DFT results

monoclinic hafnium(IV) oxide (P2_1/c, #14), Y dopant on a Hf site complexed with a Ta dopant on a Hf site, charge +1, spin 1/2, about C1 symmetry, nucleus: O with 3 Hf at 2.06 to 2.17 Å, 2.6 Å from the atom with the most spin by r²SCAN on HSE06 geometries (remark: in a test radical the isotropic part was over 25% off the all-electron value) → isotropic ¹⁷O hyperfine coupling a -22.6 MHz, axial ¹⁷O hyperfine coupling b (A∥ = a + 2b) -20.6 MHz
CuAu-I ordered InGaAs2, Si dopant on a Ga site, In and Ga in alternate (001) planes (the real alloy is mostly random), charge +1, D2d symmetry, local vibrational mode: the highest of 2, 2-fold degenerate by r2SCAN meta-GGA → isotope shift of the harmonic wavenumber (³⁰Si in place of ²⁸Si at the defect's Si) -9.9 cm-1
F on O's site in amorphous Ga-Zn oxide (Ga:Zn = 2:1), charge +1, as a fluoride ion, with F bonded to Ga at 1.87 Å, Ga at 2.07 Å, Zn at 2.42 Å by r2SCAN meta-GGA (remark: a learned potential made the glass) → highest harmonic wavenumber of the defect's atoms, with the host held 478 cm-1, Bader charge of that F -0.79 e
Mg_Ga near the Si3N4/Al0.25Ga0.75N polar-face interfaces, 3.1 Å into the Al0.25Ga0.75N from interface 1, the metal face, (0001), of Al0.25Ga0.75N against Si3N4 by HSE06 hybrid DFT (remark: one site in one model; shallow levels aren't counted) → stable charge across the gap of Al0.25Ga0.75N -1 e
zinc-blende InP (F-43m), Mg on In's site next to P on In's site, charge +1, Cs symmetry, local vibrational mode: the 3rd highest of 12 found about its light atoms by r2SCAN meta-GGA (remark: further local modes may be missing) → angle of the motion from a ⟨110⟩ direction (for the defect's Mg) 0 degrees
β-ZrF4(100) with one added ZrF4 unit, ligand transfer F* + HI → I* + HF, which hands I to the added Zr atom (originally bonded to 6 F), 1.54 nm² cell by r²SCAN+rVV10 → I-Zr distance at the transition state (a bond that the reaction forms) 3.12 Å, H-F distance at the transition state (a bond that the reaction forms) 1.30 Å, H-I distance at the transition state (a bond that the reaction breaks) 1.78 Å, F-Zr distance at the transition state (a bond that the reaction breaks) 2.05 Å, lower bound on the transition state's imaginary frequency 435 cm-1
amorphous Ga-Zn oxide (Ga:Zn = 1:1), O atom (bonded to 2 Ga and 1 Zn; 3.51 Å from the defect) at interstitial H (charge +1; as a hydroxyl; nearest metals Zn at 2.5 Å, Ga at 2.5 Å, Ga at 2.5 Å, Ga at 2.6 Å and Zn at 2.8 Å) by LAK on r²SCAN geometries (remark: such values missed their lab check; a learned potential made the glass; includes a lasting rearrangement of the glass) → quadrupole coupling C_Q of ¹⁷O 4.90 MHz
In-Zn-O in the amorphous phase (In:Zn at. ratio 1:5), Zn atom (bonded to 4 O at 1.95 to 2.10 Å), defect-free, quenched sample 6 by LAK on r²SCAN geometries (remark: such values missed their lab check; a learned potential made the glass; the sign means little, as η is near 1) → quadrupole coupling C_Q of ⁶⁷Zn 16.9 MHz
O vacancy near the Al2O3/In-terminated InP(001) interface, 1.1 Å into the amorphous Al2O3 from interface 1, the upper cation-terminated (001) face of InP against Al2O3, at a site bonded to 2 Al + 1 In by TASK (remark: one site in one model; a lower structure may be missing; the same calculation in HSE06 missed its lab check) → transition level above valence band of InP (+2/+1) 0.80 eV
interstitial O near the interface of SiO2 on 4H-SiC(11-20), 3.5 Å into the amorphous SiO2 from interface 1, bonded to 1 O + 1 Si at charge +1, bonded to 2 Si at charge -2 by TASK (remark: one site in one model; one charge is only metastable; not converged with the cell's size; the same calculation in HSE06 missed its lab check) → transition level above valence band of 4H-SiC (+1/0) -1.79 eV
aqueous reaction H2O + H16GeO2Si9 (SMILES [OH][Ge]1([OH])[SiH]2[SiH2][SiH]3[SiH2][SiH]([SiH2]2)[SiH2][SiH]1[SiH2]3) → H18GeO3Si9 (SMILES [OH][Ge]([OH])([OH])[SiH]1[SiH2][SiH]2[SiH2][SiH2][SiH2][SiH]([SiH2]2)[SiH2]1), undissociated molecules at 1 mol/L in pure water, no explicit solvent by LC-ωPBE-D3(BJ)/SMD//B3LYP-D4 (remark: checked against only a few measurements) → Gibbs energy of reaction at 25 °C 10.4 kJ/mol
cubic SiC (3C, F-43m) with 3.12% of the carbon atoms replaced by thallium (1.5×10²¹ cm⁻³), periodic array of neutral dopants, at the undoped r2SCAN lattice, no spin-orbit coupling by TASK on r²SCAN geometries (remark: not checked against measurements) → calculated mean energy of the lowest minority-spin impurity band in the gap (above the valence band edge) 1.76 eV, calculated bottom of the lowest minority-spin impurity band in the gap (above the valence band edge) 1.62 eV, calculated top of the lowest minority-spin impurity band in the gap (above the valence band edge) 2.12 eV, filling of the lowest minority-spin impurity band in the gap 98 %, share on Tl of the lowest minority-spin impurity band in the gap 30 %, share on Tl's neighbors of the lowest minority-spin impurity band in the gap 25 %
gas-phase ligand exchange WH2Cp2 + Al(C2H5)3 → WH(C2H5)Cp2 + AlH(C2H5)2 by transition-state theory with Eckart tunneling on PW6B95-D3(BJ)//ωB97X-D3(BJ) (remark: not checked against measurements) → log10 of the rate constant in cm³ molecule⁻¹ s⁻¹ (100 °C, high-pressure limit) -34.9, log10 of the rate constant in cm³ molecule⁻¹ s⁻¹ (200 °C, high-pressure limit) -30.9, log10 of the rate constant in cm³ molecule⁻¹ s⁻¹ (300 °C, high-pressure limit) -28.3, log10 of the rate constant in cm³ molecule⁻¹ s⁻¹ (400 °C, high-pressure limit) -26.4
aqueous cleavage of the Si-O bond of Si(OH)3-OSO2OH (a cluster model of SiO2 in sulfuric acid) by H3PO4 with H3O⁺, 3 further explicit waters, etchant at 1 mol/L, its parts already together, an alternative to the lowest path found, associative path by r²SCAN-D4/SMD//B3LYP-D4 (remark: this method missed its lab check) → Gibbs energy barrier at 25 °C (largest rise from the reactants or any minimum reached first) 46.7 kJ/mol
short-circuited RuO2(100)/Pca2_1-Hf0.5Zr0.5O2(001)/RuO2(100) heterostructure with each electrode terminated by its O plane, 8 cation planes thick, ordered alloy, rutile RuO2 strained to fit the film, abrupt single-domain model, polarization counted from cubic fluorite, with 1/2 O removed and 1/2 N added for each outermost cation at its top interface, polarized away from the top interface by TASK on r²SCAN+rVV10 geometries (remark: not checked against measurements; an electrode reconstructed; sensitive to spin; sensitive to spin in the reference capacitor; the reference film became distorted at an interface) → shift of the top interface's electron barrier from the stoichiometric interface's -0.87 eV
bilayer of HfSSe (S-Hf-Se from the bottom) in AbC AcB stacking, sites lettered from the bottom, anions in capitals by optB86b-vdW (remark: not checked against measurements) → electrostatic potential step (vacuum above minus below) 42.9 mV, interlayer shear mode of rigid layers 11.9 cm-1, interlayer breathing mode of rigid layers 28.0 cm-1
OH⁻ attack on a Si(SiH3)2(OH)-GeH3 cluster representing SiGe with Si–Ge bond rupture in aqueous medium, 3 further explicit waters, etchant at 1 mol/L, associative path by r²SCAN-D4/SMD//B3LYP-D4 (remark: this method missed its lab check) → Gibbs energy of the reactant complex relative to the separated reactants (25 °C) -22.8 kJ/mol, Gibbs energy of the first transition state relative to the separated reactants (Si-O forms and H transfer, 25 °C) 29.3 kJ/mol, Gibbs energy of the first intermediate relative to the separated reactants (adduct, 25 °C) 4.6 kJ/mol, Gibbs energy of the second intermediate relative to the separated reactants (with the bond broken and a new group on the center, 25 °C) -20.1 kJ/mol, Gibbs energy of the third transition state relative to the separated reactants (H transfer, 25 °C) -14.2 kJ/mol, Gibbs energy of the product complex relative to the separated reactants (25 °C) -79.9 kJ/mol
reaction HCOOH* → HCO* + OH* on Ru(0001) precovered with 1.3 cod per nm², 1.59 nm² cell, cod: 1,5-cyclooctadiene by optB88-vdW//rev-vdW-DF2 (remark: the same calculation in rev-vdW-DF2 missed its lab check on clean surfaces' barriers) → activation barrier from the adsorbed reactant 0.21 eV, reverse activation barrier from the separately adsorbed products 0.70 eV
In-Ga-O in the amorphous phase (In:Ga at. ratio 1:2), O atom (bonded to 3 In; 3.01 Å from the defect) at an O vacancy holding one H (charge +1; as H on metal; the missing O was bonded to 3 Ga; nearest metals Ga at 1.6 Å, Ga at 2.8 Å, Ga at 2.9 Å, In at 3.1 Å and Ga at 3.5 Å) by LAK on r²SCAN geometries (remark: such values missed their lab check; a learned potential made the glass) → quadrupole coupling C_Q of ¹⁷O 5.28 MHz
Ga2O3 in the amorphous state, O atom (neighbours Ga at 1.86 Å (which has 5 O), Ga at 1.88 Å (4 O), Ga at 2.01 Å (4 O); 2.1 Å from the defect) at an O vacancy (charge +2; the missing O was bonded to 3 Ga; nearest metals Ga at 1.9 Å, Ga at 2.2 Å, Ga at 2.9 Å, Ga at 3.0 Å and Ga at 3.2 Å) by r²SCAN with half a core hole (remark: such values missed their lab check; a learned potential made the glass; includes a lasting rearrangement of the glass) → shift of the onset of the O K-edge absorption (relative to the same atom without the defect) 0.25 eV, shift of the centroid of the O K-edge absorption (relative to the same atom without the defect) -0.10 eV
monoclinic ZrO2 (P21/c), Si on Zr's site next to interstitial O, charge -1, spin 1/2, about C1 symmetry, nucleus: Zr with 7 O at 2.08 to 2.21 Å, 3.28 Å from the atom with the most spin by PBEsol on HSE06 geometries (remark: this charge is never the stable one; the isotropic part is numerically unsure by about 3 MHz; the isotropic part lacks core polarization) → isotropic ⁹¹Zr hyperfine coupling a 5.05 MHz
rhenium (P6_3/mmc, #194), solute Ge atoms by PBEsol on r²SCAN geometries (remark: the same calculation in r2SCAN missed its lab check on differences between solutes) → equilibrium activation energy of diffusion by vacancies, from its most stable site 4.87 eV
hexagonal germanium(IV) oxide, F dopant on an O site complexed with an Al dopant on a Ge site, charge 0 by r2SCAN meta-GGA → Bader charge of Ge (mean over 2 atoms 3.5 Å from the defect's centre) 2.51 e, Bader charge of O (one atom 3.6 Å from the defect's centre) -1.26 e, Bader charge of O (one atom 3.7 Å from the defect's centre) -1.24 e, Bader charge of O (one atom 3.8 Å from the defect's centre) -1.26 e, Bader charge of O (one atom 4.1 Å from the defect's centre) -1.26 e
rutile (titanium(IV) oxide), vanadium dopant on a Ti site, net spin 1 μB at charge 0 and 2 μB at charge -1 by r2SCAN meta-GGA (remark: depends on the cell's size; such values missed their lab check) → relaxation energy (charge 0, from the geometry of charge -1) 0.76 eV, Huang Rhys factor (charge 0, from the geometry of charge -1) 20, effective phonon energy (charge 0, along the 0/-1 configuration coordinate) 29 meV, effective phonon energy (charge -1, along the 0/-1 configuration coordinate) 24 meV
Al at the coincidence interface of Cu(111) with two sheets of 2H-MoS2, one solute atom per 1.04 nm², matched at 19:12 surface cells, rotated by 6.6°, MoS2 strained by -0.2% and -0.2% by RPBE+D4 (remark: not checked against measurements; an idealized interface, with no sites tried inside the MoS2) → segregation energy from a substitutional site in bulk Cu (negative if bound) (most stable site) 0.04 eV
zinc-blende gallium monoarsenide, N dopant on an As site complexed with a Ga-on-As antisite, charge +1, spin 1/2, about C1 symmetry, nucleus: Ga with 1 N at 2.03 Å, 1 Ga at 2.46 Å and 2 As at 2.54 to 2.58 Å, 2.46 Å from the atom with the most spin by DD-PBE0 on HSE06 geometries (remark: rough, as it's sensitive to the k-mesh; the isotropic part lacks core polarization) → isotropic ⁶⁹Ga hyperfine coupling a 51.0 MHz, axial ⁶⁹Ga hyperfine coupling b (A∥ = a + 2b) 13.7 MHz
polar orthorhombic (Pca21) HfO2 with Al on 9.38% of the cation sites and V on 9.38% of the cation sites, stress-free, one quasi-random Hf26Al3V3O64 cell by r²SCAN+rVV10 → density 9.371 g/cm³, effective polar phonon frequency 235 cm-1
gaseous Cr(C6H6)(CO)3, name: (benzene)tricarbonylchromium by ωB97M-V without VV10//ωB97X-D3(BJ) → dipole moment 4.91 D
hydroxylated α-cristobalite SiO2(101) with 4.9 single silanols per nm², reaction O-Ti(C5Me5)(OMe)2* + O3 → O-Ti(OMe)2(C5Me5O3)* (oxidant's insertion; following O-H* + Ti(C5Me5)(OMe)3 → O-Ti(C5Me5)(OMe)2* + MeOH; the grafted Ti is bonded to one O of the surface), 1.63 nm² cell by rev-vdW-DF2//r²SCAN+rVV10 (remark: not checked against measurements) → adsorption energy before reaction (negative if bound) -0.42 eV, reaction energy (from the separated reactants to the product) -0.74 eV
a-Ta2O5 functionalized with OH at 4.7 groups/nm², surface O atom (bonded to 2 Ta, and to Hf of the adsorbate; 1.9 Å below the adsorbate-free surface's top heavy atom) beside the adsorbed product of the step O-H* + O-Hf(NMe2)3* → (O)2Hf(NMe2)2* + HNMe2 (earlier: Hf(NMe2)4 binds at O-H and loses NMe2 as HNMe2), coverage 0.79 per nm² by r²SCAN on r²SCAN+rVV10 geometries (remark: one small patch, and a learned potential made the glass; the surface is metastable, as it has a lower form; the product may have lower forms) → Bader charge of O (ground state) -1.27 e, Bader charge of O (with the core hole, counting its charge) -0.78 e
hexagonal lanthanum sesquioxide, Sr dopant on a La site complexed with an Al dopant on a La site, charge 0, spin 1/2, about C1 symmetry by HSE06 hybrid DFT (remark: a lower, rearranged state exists) → net spin on all the Al atoms 0.00 electrons, net spin on all the La atoms -0.01 electrons, net spin on all the O atoms 1.01 electrons, net spin on all the Sr atoms 0.00 electrons
clean AlN(10-10) surface, F atom (bonded to C, and to Al of the surface; F-C 1.43 Å, F-surface Al 1.97 Å) of intact adsorbed hexafluoroacetylacetone (enol), coverage 1.08 per nm² by HSE06 ΔSCF on r²SCAN+rVV10 geometries (remark: not checked against measurements; at best metastable, as a reacted form is lower) → core-level F 1s binding-energy shift (relative to F bonded to C in gaseous Hhfac, a mean over 3 such atoms) -0.65 eV